Calculated properties

[optB88-vdW//r²SCAN+rVV10] amorphous Si₃N₄ surface with 4.3 NH₂ nm⁻² and 4.3 NH nm⁻², reaction HCOOH → O2CH* + H* (by O-H scission, opening one of the surface's Si-N bonds), 1.16 nm² surface unit cell (remark: not checked against measurements; its edge-sharing tetrahedra may be unusually reactive; one patch of a glass that a learned potential made; the slab has a lower form): E(adsorbed products) − E(separated reactants) = -0.95 eV
[r²SCAN+rVV10//rev-vdW-DF2] the reaction Rh(CH2CHCH2)* + H* → Rh* + CH3CHCH2* on Al/Rh-terminated RhAl(110) (remark: this method puts whole depositions too far uphill): reaction energy E_rxn, non-interacting separate adsorbates = 0.50 eV
[r²SCAN+rVV10//rev-vdW-DF2] dissociation of an adsorbed C6 chain into CCCCC* and C* on the Ru(0001) surface, chain-C6: a chain of bare carbon atoms (remark: not checked against measurements): reaction energy E_rxn, non-interacting separate adsorbates = -0.60 eV
[PBE0-D3(BJ) on r²SCAN+rVV10 geometries] porous carbon-doped oxide (SiCOH) with a methyl-to-silicon ratio of 2:3 (Si₂₇C₁₈O₄₅H₅₄ supercell), reaction Si-O + HCl → Si-Cl + H-O of one molecule with one Si-O bond, single site chosen for a low-energy transition state: bond length 1.64 Å, Si under attack with 3 O and 1 C neighbors, departing O with 2 Si neighbors and a bond angle of 133° (remark: the same calculation in r2SCAN+rVV10 missed its lab check on reaction energies; the glass is a bond-switching model): ΔE_rxn (vs. free molecule + empty glass, negative = favourable) = 0.05 eV
[ωB97M-V//r²SCAN+rVV10] amorphous SiO₂ film surface with an areal OH density of 4.1/nm², reaction [CHO2]* + Mo(CO)6 → [CHO2]Mo(CO)5* + CO at a full inhibitor layer of HCOOH (bound by HCOOH + OH* → CHO2* + H2O; 4.1 per nm²), less one molecule per cell,, 1.45 nm² surface unit cell (remark: not checked against measurements; one patch of a glass that a learned potential made; the slab has a lower form): E(adsorbed products) − E(separated reactants) = -0.04 eV, reaction energy including product desorption, relative to the separated reactants = 0.12 eV
[rev-vdW-DF2] reaction Rh(hfac)(CO)2* → Rh(hfac)(CO)* + CO* on Rh(111), hfac: hexafluoroacetylacetonate (remark: this method puts whole depositions too far uphill): reaction energy E_rxn, non-interacting separate adsorbates = 0.09 eV
[rev-vdW-DF2 on r²SCAN+rVV10 geometries] P-doped amorphous SiO2 (PSG) with eight Si atoms for every P atom (simulation cell Si₃₂P₄O₇₄), reaction P-O + NH3 → P-NH2 + H-O of one molecule with one P-O bond, single site chosen for a low-energy product: bond length 1.58 Å, P under attack bound to 4 O, departing O bound to 1 P and 1 Si with a bond angle of 147° (remark: the same calculation in r2SCAN+rVV10 missed its lab check on reaction energies; the glass is a bond-switching model): ΔE_rxn (vs. free molecule + empty glass, negative = favourable) = -0.40 eV
[RPBE//rev-vdW-DF2] CN_ad → C_ad + N_ad on Co/Si-terminated CoSi(100) (remark: not checked against measurements; the surface itself rearranges): reaction energy E_rxn, non-interacting separate adsorbates = 1.53 eV
[r²SCAN+rVV10//rev-vdW-DF2] reaction W(CH₃)* + H* → W* + CH₄* on W(110) (remark: this method puts whole depositions too far uphill): reaction energy E_rxn, non-interacting separate adsorbates = 0.73 eV
[rev-vdW-DF2] the reaction MoOCl2* → MoOCl* + Cl* on Si-terminated tetragonal MoSi2(112) (remark: this method puts whole depositions too far uphill): reaction energy E_rxn, non-interacting separate adsorbates = -0.75 eV
[r²SCAN+rVV10//rev-vdW-DF2] reaction Ir(acac)3* → Ir(CH3C(O)CC(CH3)O)(acac)2* + H* on Ir(111) precovered with 23.6 B per nm², 1.61 nm² cell, acac: acetylacetonate (remark: this method puts whole depositions too far uphill; the surface itself rearranges; the layer rearranges into a higher form than its reference, and a lower one may exist; the search may have missed a lower arrangement of the layer): reaction energy E_rxn, non-interacting separate adsorbates = -3.23 eV
[RPBE//r²SCAN+rVV10] unpassivated, adsorbate-free Ge(001) surface, 2×1, reaction GaCl3(g) → GaCl2* + Cl* (dissociative adsorption; the two halves go to opposite ends of two neighbouring dimers) at whichever two nearby dimer atoms give the lowest path (bare Ge and bare Ge), surface cell area 2.56 nm² (remark: not checked against measurements; other bonds change too): reaction energy from separated reactants to product = -1.23 eV
[RPBE//rev-vdW-DF2] surface step H₂O* + Cl* ⟶ HCl* + OH* on NbSi₂(101̄2) terminated by Si (remark: not checked against measurements): reaction energy E_rxn, non-interacting separate adsorbates = 0.32 eV
[r²SCAN+rVV10] bare TiN(100), reaction [C6H6N]* + Mo(PhEt)2 → [C6H6N]Mo(PhEt)* + PhEt (Mo(PhEt)2 = bis(ethylbenzene)molybdenum) at a full inhibitor layer of aniline (bound by aniline → C6H6N* + ½ H2; 4.5 per nm²), less one molecule per cell,, 1.78 nm² cell (remark: not checked against measurements; a structure isn't fully relaxed): E(adsorbed products) − E(separated reactants) = 0.58 eV, reaction energy including product desorption, relative to the separated reactants = 1.21 eV
[rev-vdW-DF2] the reaction SiCl2N(CH3)2* → SiClN(CH3)2* + Cl* on Si-terminated CoSi2(111) (remark: not checked against measurements): reaction energy E_rxn, non-interacting separate adsorbates = 0.33 eV
[r²SCAN+rVV10] wurtzite CoO(0001) with 5.7 bridging OH per nm² (a model of cobalt's native oxide), reaction C5H7O2* + H2O → Hacac + OH* at a full inhibitor layer of acetylacetone (enol) (bound by Hacac + OH* → C5H7O2* + H2O; 2.8 per nm²), 1.40 nm² cell (remark: this method missed its lab check on layers' densities and losses): E(adsorbed products) − E(separated reactants) = 0.46 eV, reaction energy including product desorption, relative to the separated reactants = 1.19 eV, overall reaction energy, separated reactants to separated products (annealed surface) = 1.05 eV, gaseous product desorption energy = 0.73 eV
[rev-vdW-DF2//r²SCAN+rVV10] (2×1) Si(100) with F on every dimer atom, one each, etch step (*Ge)2SiF2 + F(g) → (*Ge)SiF3 + *Ge• (F• breaking the Si-Ge back bond, from the Si side; once the site has reacted with 1 F2; Ge in place of three of the site's Si neighbours), surface unit cell of 1.18 nm² (remark: not checked against measurements; its electronic state is in doubt; the path was followed in a higher electronic state): reaction energy relative to the separated reactants = -4.30 eV
[optB88-vdW//rev-vdW-DF2] reaction cyclo[CH2CH2CH2CHCH2CH2CHCH]* → cod* + H* on Al/Ir-terminated IrAl(110), cod: 1,5-cyclooctadiene (remark: not checked against measurements): reaction energy E_rxn, non-interacting separate adsorbates = -0.47 eV
[HSE06-D3(BJ)//r²SCAN+rVV10] otherwise clean GaAs(001)-c(4×4)α, reaction C2H5* → H* + C2H4(g) (β-hydride elimination; the group's β H atom goes to a surface Ga atom that is two bonds from its site) at the two atoms of one dimer (Ga-C2H5 and bare As), site: central dimer of a block, cell area: 1.28 nm² (remark: not checked against measurements; its electronic state is in doubt): reaction energy with products at infinite separation = 1.85 eV, ΔE_r to the adsorbed product state, prior to desorption = 1.18 eV
[optB88-vdW//rev-vdW-DF2] the reaction acac* + NH3* → Hacac* + NH2* on Co(0001), Hacac: acetylacetone (enol), acac: acetylacetonate (remark: not checked against measurements): reaction energy E_rxn, non-interacting separate adsorbates = 0.64 eV
[r²SCAN+rVV10//rev-vdW-DF2] decomposition of surface-bound MoO(OH) to surface-bound MoO₂ and hydrogen adatom on Mo(110) (remark: this method puts whole depositions too far uphill): reaction energy E_rxn, non-interacting separate adsorbates = -1.06 eV
[RPBE//rev-vdW-DF2] reaction Ru(CH3C(O)CC(CH3)O)(acac)(CO)2* → Ru(acac)(CO)2* + CH3C(O)CC(CH3)O* on Ru/Si-terminated CsCl-type RuSi(110), acac: acetylacetonate (remark: this method puts whole depositions too far uphill): reaction energy E_rxn, non-interacting separate adsorbates = -1.26 eV
[RPBE//rev-vdW-DF2] CH₃Cl* dissociation to CH₃* + Cl* on Ni-terminated δ-Ni₂Si(100) (cell axes ordered b < a < c) (remark: not checked against measurements): reaction energy E_rxn, non-interacting separate adsorbates = -0.85 eV
[r²SCAN+rVV10//rev-vdW-DF2] bond scission of adsorbed Mo(PF₃)₅ that gives Mo(PF₃)₄* and PF₃* on the Si-terminated (110) surface of Mo₃Si (remark: this method puts whole depositions too far uphill; a ligand is bound by another atom than usual): reaction energy E_rxn, non-interacting separate adsorbates = -1.74 eV
[HSE06-D3(BJ)//r²SCAN+rVV10] model native oxide of Mo: a-MoO₃, 4.1 OH nm⁻², reaction Ru(acac)2(CO)2 → Ru(acac)2(CO)* + CO (Ru(acac)2(CO)2 = bis(acetylacetonato)dicarbonylruthenium), 1.46 nm² surface unit cell (remark: not checked against measurements; one patch of a glass that a learned potential made): reaction energy including product desorption, relative to the separated reactants = -0.29 eV
[r²SCAN+rVV10//rev-vdW-DF2] reaction Cu(iPr-amd)* + O* → Cu* + CH3CH(CH3)NC(CH3)(O)NCH(CH3)CH3* on Cu(111), iPr-amd: N,N'-diisopropylacetamidinate (remark: this method puts whole depositions too far uphill): reaction energy E_rxn, non-interacting separate adsorbates = 1.61 eV
[r²SCAN+rVV10//rev-vdW-DF2] reaction Al(N(CH3)2)2* → Al(N(CH3)2)* + N(CH3)2* on Al-terminated Al3Ti(110) (remark: this method puts whole depositions too far uphill): reaction energy E_rxn, non-interacting separate adsorbates = 0.65 eV
[rev-vdW-DF2] Ru(CH₃CH(CH₂)CH₃)Cl₃* → Ru(CH₃C(CH₂)CH₃)Cl₃* + H* on the Al-terminated RuAl(100) surface (remark: this method puts whole depositions too far uphill): reaction energy E_rxn, non-interacting separate adsorbates = 0.01 eV
[r²SCAN+rVV10//rev-vdW-DF2] reaction Ni(EtCp)* + H* → Ni* + EtCpH* on Si-terminated NiSi2(111), EtCpH: 1-ethylcyclopentadiene (remark: this method puts whole depositions too far uphill): reaction energy E_rxn, non-interacting separate adsorbates = 0.19 eV
[rev-vdW-DF2//r²SCAN+rVV10] hydroxylated monoclinic ZrO₂ (1̄11) surface with a bridging OH density of 4.5 nm⁻², reaction SiMe3(NMe2) → SiMe3* + NMe2* (SiMe3(NMe2) = (dimethylamino)trimethylsilane), 1.33 nm² surface unit cell (remark: not checked against measurements): reaction energy to the adsorbed products relative to the separated reactants (annealed surface) = -0.59 eV
[rev-vdW-DF2] the reaction cyclo[CH(SiCl)CHCHCHCH]* → cyclo[CH(Si)CHCHCHCH]* + Cl* on Si/Ti-terminated C54-TiSi2(131) (axes a < b < c) (remark: not checked against measurements): reaction energy E_rxn, non-interacting separate adsorbates = -0.89 eV
[RPBE//r²SCAN+rVV10] bare tetragonal W2N(001), of the β-Mo2N type, reaction SiMe3(NMe2) → C5H14NSi* + H* (by C-H scission, on the surface's metal atoms; SiMe3(NMe2) = (dimethylamino)trimethylsilane), 1.46 nm² surface unit cell (remark: not checked against measurements; its electronic state is in doubt; the slab has a lower form): reaction energy to the adsorbed products relative to the separated reactants (annealed surface) = -0.28 eV